MACE-MPA-0 (machine-learned potential) run on copper iron zirconium sulfide (Cu6Fe2ZrS8) (P-4m2, tetragonal) (remark: not the ground state) finished: Voigt–Reuss–Hill shear modulus = 22.50 GPa, E_Hill = 60.54 GPa, C11 = 102.8 GPa, C12 = 43.62 GPa, C13 = 52.64 GPa, C33 = 84.14 GPa
PET-OMat-S (machine-learned potential) run on MgCdHg2Te4 (P3m1) finished: Voigt–Reuss–Hill shear modulus = 12.61 GPa, E_Hill = 33.48 GPa, C11 = 50.99 GPa, C12 = 27.11 GPa, C13 = 19.69 GPa, C33 = 56.55 GPa
PET-OMAD-S (machine-learned potential) run on Ca4NiS6 (R-3c) finished: Voigt–Reuss–Hill shear modulus = 25.76 GPa, E_Hill = 66.05 GPa, C11 = 86.43 GPa, C12 = 39.14 GPa, C13 = 26.97 GPa, C33 = 95.98 GPa
MACE-MPA-0 (machine-learned potential) run on Fe4Mn8In3Ga (Pm-3m) finished: Voigt–Reuss–Hill shear modulus = 42.86 GPa, E_Hill = 114.0 GPa, C11 = 126.2 GPa, C12 = 104.0 GPa, C44 = 95.97 GPa, Voigt-Reuss-Hill Poisson ratio ν_VRH = 0.330
PBEsol run on strontium cadmium oxide (Sr2CdO3) (I4/mmm, tetragonal) finished: Voigt–Reuss–Hill shear modulus = 55.92 GPa, E_Hill = 141.3 GPa, C11 = 166.6 GPa, C12 = 68.18 GPa, C13 = 59.18 GPa
MACE-MPA-0 (machine-learned potential) run on cadmium magnesium telluride (Cd5Mg2Te7) (R3m, rhombohedral) finished: Voigt–Reuss–Hill shear modulus = 11.78 GPa, E_Hill = 31.54 GPa, C11 = 52.34 GPa, C12 = 24.84 GPa, C13 = 20.95 GPa, C33 = 55.51 GPa
PET-OMat-S (machine-learned potential) run on Sr-Ag-Mg compound Sr2AgMg (P2_1/m, monoclinic) finished: Voigt–Reuss–Hill shear modulus = 8.30 GPa, E_Hill = 21.96 GPa, Voigt-Reuss-Hill Poisson ratio ν_VRH = 0.323, polycrystalline longitudinal sound velocity = 2.982 km s⁻¹, transverse sound velocity v_t of the polycrystalline aggregate = 1.526 km s⁻¹, elastic Debye temperature θ_D = 154.4 K
SevenNet-l3i5 (machine-learned potential) run on Cd-La-Au-Zn compound CdLaAu2Zn2 (C2/m, monoclinic), keeping the MgLaAu2Zn2 lattice finished: Voigt–Reuss–Hill shear modulus = 11.14 GPa, E_Hill = 31.88 GPa, Voigt-Reuss-Hill Poisson ratio ν_VRH = 0.431, polycrystalline longitudinal sound velocity = 3.005 km s⁻¹, transverse sound velocity v_t of the polycrystalline aggregate = 1.046 km s⁻¹, elastic Debye temperature θ_D = 128.1 K